| compound | space group | system | method | Bader charge of the Zn atom (defect charge +2) [e] | Bader charge of the Zn atom (defect charge 0) [e] |
|---|---|---|---|---|---|
| Al<sub>3</sub>InAs<sub>4</sub> | P-43m, no. 215 | interstitial Zn (Zn<sub>i</sub>), ordered phase of the alloy | r²SCAN | 0.59 | -0.19 |